{"formula": "ScTa11Nb20C16", "sg": "P3m1", "xc": "DFT (r2SCAN)", "DOS near E_F (about ±0.4 eV) [states/eV per atom]": 0.381}
{"formula": "Mg2Si2PAs3", "sg": "C2", "case": "S substituting for P, 1 in 4", "xc": "DFT (LDA)", "remark": "doubtful: it includes the strain energy of another functional's geometry", "ΔE_sub [eV]": 0.1}